| crystal | space group | theory | energy of exfoliation [meV Å⁻²] | per-atom exfoliation energy [meV atom⁻¹] | monolayer E$_{vac}$ − E$_{VBM}$ [eV] | single-layer electron affinity [eV] |
|---|---|---|---|---|---|---|
| AlGaS$_3$ | No. 36 | r²SCAN+rVV10 | 17.9 | 38 | 7.10 | 3.71 |